{"compound": "B5 Ca2 Os2 Ru1", "space_group": "C2", "method": "r²SCAN", "density [g/cm³]": 7.33, "energy above competing phases [meV/atom]": -10, "cohesive energy [eV/atom]": 6.22, "states at Fermi level [per eV per atom]": 0.31}
{"compound": "Cs1 Ir1 S2", "space_group": "R3m", "method": "r²SCAN", "volume [Å³/atom]": 22.6}